Calculated properties

Cl (space group C2/m); r2SCAN+D3(BJ) (remark: doubtful); theoretical direct band gap: 1.853 eV
Ag₅Te₂Se (space group C2/c), -1.2% (001) biaxial strain; DFT-r2SCAN; cell volume per atom: 26 A^3/atom
BaPbI (space group R3̄m); vdW-DF3-opt1; cell volume per atom: 42 A^3/atom
AgZnNbO4 (space group I-4), +0.75% biaxial strain in the (001) plane; DFT-HSE06; theoretical band gap: 3.7 eV
ZrCuGe₂ (space group P4/nmm); MS-B86bl; DOS within ~0.2 eV of EF: 0.405 states/eV per atom
La₂RhPt₃Si₄ (space group P4̄m2); r2SCAN+rVV10 (remark: doubtful); DOS within ~0.2 eV of EF: 0.516 states/eV per atom
PdAu (space group Fd-3m); EAM (force field); energy per atom referenced to the R3̄m atomic arrangement: 0.148 meV/atom
Pt₂Cu₂Al (space group R3̄m); DFT-HSE06; theoretical band gap: 0.0 eV
BeZn₃S₃Se (space group Cm); DFT-PBEsol; electron effective mass m*: 0.20 mₑ
NbCoCu₄ (space group F4̄3m), +1.5% (001) biaxial strain; DFT-r2SCAN; cell volume per atom: 12 A^3/atom
W₂MoTe₆ (space group P6̄m2); rev-vdW-DF2; cell volume per atom: 26 A^3/atom
SnH2F2 (space group C2/c), at 1 GPa; r2SCAN+D3(BJ) (remark: doubtful); unit cell dimension a: 8.069 Å; b lattice parameter: 4.267 Å; ρ: 4.613 g/cm3; ⟨dNN⟩: 1.846 Å; shortest F nearest-neighbour distance: 2.115 Å; distance from F to its farthest first-shell neighbor: 2.115 Å